Calculated properties

crystal & symmetry & method & electronic density of states near the Fermi level (within about 0.2 eV) [states/eV per atom] \\
\hline
LaNiGa2 & Cmmm & DFT (PBEsol) & 0.724 \\